Calculated properties

Formula & Functional & Result \\
\hline
cubic HoTl(110)/tetragonal Ba$_{2}$HfS$_{4}$(001) interface & r2SCAN+rVV10 & minimum atom–atom distance between film and substrate 2.59 Å; interfacial dipole 1.51 eV \\
R32 Ni3Se2(10-11) on P4/nmm AgLaOS(102) & r2SCAN+rVV10 & minimum atom–atom distance between film and substrate 1.96 Å; interfacial dipole 0.647 eV \\
Fm-3m Ag(100) on I4/mmm Ba2PbO4(001) & r2SCAN+rVV10 & minimum atom–atom distance between film and substrate 2.38 Å; interfacial dipole 1.90 eV \\
fcc Au(111)/trigonal La$_{2}$O$_{2}$Se(01-11) interface & r2SCAN+rVV10 & minimum atom–atom distance between film and substrate 2.53 Å; interfacial dipole 1.60 eV \\
cubic HfO$_{2}$(110)/hexagonal CrSi$_{2}$(10-10) interface & r2SCAN+rVV10 & minimum atom–atom distance between film and substrate 1.74 Å \\
cubic VN(100)/orthorhombic Sb$_{2}$Se$_{3}$(101) interface & r2SCAN+rVV10 & minimum atom–atom distance between film and substrate 2.61 Å; interfacial dipole -1.07 eV \\
rhombohedral Ni$_{3}$C(01-12)/SiO$_{2}$(100) [P4$_{1}$2$_{1}$2] interface & r2SCAN+rVV10 & minimum atom–atom distance between film and substrate 1.89 Å \\
bcc K(110)/InSe(0001) [P6$_{3}$/mmc] interface & r2SCAN+rVV10 & minimum atom–atom distance between film and substrate 3.13 Å; interfacial dipole -2.18 eV \\
hexagonal Mg(0001)/rhombohedral LaAlO$_{3}$(0001) interface & r2SCAN+rVV10 & minimum atom–atom distance between film and substrate 1.99 Å; interfacial dipole 1.61 eV \\
tetragonal Sn(110)/hexagonal NbAu$_{2}$(10-10) interface & r2SCAN+rVV10 & minimum atom–atom distance between film and substrate 2.67 Å \\
Pm-3m YPt3(110) on P3221 SiO2(01-11) & r2SCAN+rVV10 & minimum atom–atom distance between film and substrate 2.19 Å \\
I41/amd Sn(101) on Fm-3m ScB12(110) & r2SCAN+rVV10 & minimum atom–atom distance between film and substrate 2.32 Å \\